Simulation summary

Q: What does PET-MAD-S 1.6 (machine-learned potential) give for Ge8S3Se4Te (R3m)?
A: The K_0 is 31 GPa.

Q: What does PET-OMat-S (machine-learned potential) give for ZnCuNiY (R3m)?
A: The K_0 is 80 GPa.

Task: estimate the DFT-PBEsol result for CuNaSe (P6_3/mmc).
Answer: K_0 44 GPa

Q: What does DFT-PBEsol give for Pt5Ag3 (Amm2)?
A: The K_0 is 210 GPa.